DFT results

According to TASK, a C vacancy near the interface of SiO2 on 4H-SiC(11-20) (4H-SiC region, 2.2 Å from interface no. 2, 4 Si in the site's first coordination shell) (remark: one site in one model; shallow levels aren't counted; the defect moves or rebonds away from this site) has a stable charge state at the VBM of 4H-SiC of 1 e and a defect charge state with the Fermi level at the conduction band edge of 4H-SiC of 0.00 e.